short-circuited TiN(111)/Al0.67Sc0.33N(0001)/TiN(111) capacitor with a wurtzite film and Ti-terminated electrodes, 8 cation planes thick, ordered alloy with zigzag chains of the rarer cation, rock-salt TiN strained to fit the film, abrupt single-domain model, with 1/3 N removed and 1/3 O added for each outermost cation at its top interface, polarized toward the top interface, at the interface that the polarization points away from / r2SCAN+rVV10 (remark: not checked against measurements; the electrode is strained by up to 5.6%) / number of contacts per unit area between film N and electrode Ti atoms 25.3 per nm² / smallest interatomic separation between film-side N and electrode-side Ti 2.24 Å / mean contact distance d(N_film–Ti_electrode) 2.31 Å / number of contacts per unit area between film Al and electrode Ti atoms 14.5 per nm² / smallest interatomic separation between film-side Al and electrode-side Ti 2.63 Å / mean contact distance d(Al_film–Ti_electrode) 2.86 Å